formula, system, method, remark, result
splitting of adsorbed SiH2Cl into adsorbed SiH2 and one chlorine adatom on the silicon-terminated (210) face of TiSi (axis lengths b < c < a), -, optB88-vdW//rev-vdW-DF2, not checked against measurements, reaction energy (each species adsorbed separately) -0.17 eV
an antiparallel bilayer of HfSe2 sliding from AbC AcB to AbC BaC stacking, "under a vertical pressure of 8 GPa, sites lettered from the bottom, anions in capitals", DFT (LDA), not checked against measurements, energy of a shear domain wall (Frenkel-Kontorova model) 1.360 eV/nm; energy of a tensile domain wall (Frenkel-Kontorova model) 2.132 eV/nm; width of a tensile domain wall (Frenkel-Kontorova model) 3.30 nm